Simulation summary

[rev-vdW-DF2] Sn2Ag2Ba3, (001)-oriented slab, ≈8-Å-thick layer with the outermost Sn substituted by Si, indices in the ordered crystal's lattice basis: calculated band-gap energy = 0.00 eV
[r2SCAN] monoclinic VMoTe4 [#8], two-dimensional structure, number of layers: 2: calculated band-gap energy = 0.00 eV
[MS0] monoclinic Al5Zn [#10]: calculated band-gap energy = 0.00 eV
[HSE06] monoclinic Zr3HfLi2N6 [#8]: calculated band-gap energy = 2.79 eV
[HSE06] tetragonal Zn4CuSc5(110) slab [#123], 9.3 Å slab: calculated band-gap energy = 0.00 eV
[vdW-DF2] monoclinic Ta2TiC2(110) slab [#15], 17.7 Å slab: calculated band-gap energy = 0.00 eV
[HSE06] tetragonal Zr2Mn2CGe2(100) slab [#139], 3.8 Å slab: calculated band-gap energy = 0.00 eV
[HSE06] trigonal FeMg2BaH8(10-10) slab [#164], 7.8 Å slab: calculated band-gap energy = 3.67 eV
[PBEsol] rhombohedral Mo2Ta5(0001) slab [#166], 13.0 Å slab: calculated band-gap energy = 0.00 eV
[vdW-DF3-opt1] rhombohedral BeK4P2(11-20) slab [#166], 13.8 Å slab: calculated band-gap energy = 0.40 eV
[HSE06] tetragonal ZnNi4(100) slab [#87], 8.3 Å slab: calculated band-gap energy = 0.00 eV
[optB88-vdW] monoclinic MoW2Ta3(100) slab [#10], 11.2 Å slab: calculated band-gap energy = 0.00 eV
[r2SCAN] Cs2YbCl4 [I4/mmm]: calculated band-gap energy = 0.75 eV
[PBEsol] Hf5NbFe4 [P4/mmm], (101) surface, 6.1 Å film: calculated band-gap energy = 0.00 eV
[HSE06] orthorhombic SnRh2(001) slab [#62], 4.0 Å slab: calculated band-gap energy = 0.00 eV
[PBEsol] Ca3Ni2Sn4 [C2/m], (010) surface, 9.1 Å film: calculated band-gap energy = 0.00 eV
[SCAN] monoclinic AlGa4Sc3As8 [#6]: calculated band-gap energy = 0.91 eV
[HSE06] orthorhombic Ru2ScKO6 [#44]: calculated band-gap energy = 0.00 eV
[PBEsol] tetragonal Mn2Rb3Br7 [#139] (remark: not the ground state): calculated band-gap energy = 0.73 eV
[SCAN+rVV10] orthorhombic BaCaCdAsBi(110) slab [#36], 8.9 Å slab: calculated band-gap energy = 0.85 eV
[HSE06] Mn2CoS2O4 [Cm]: calculated band-gap energy = 0.00 eV
[HSE06] HfNiSi3 [Cmmm]: calculated band-gap energy = 0.00 eV
[r2SCAN] ScHfN2 [R-3m], (11-20) surface, 6.3 Å film: calculated band-gap energy = 0.00 eV
[r2SCAN+D3(BJ)] tetragonal Rh4IrNb5 [#123]: calculated band-gap energy = 0.00 eV